With SCAN+rVV10, we obtain for the (11-20) surface of Ba2AuO2Br in R-3m (thickness t = 8.6 Å) an ionization potential (IP) of 3.8 eV.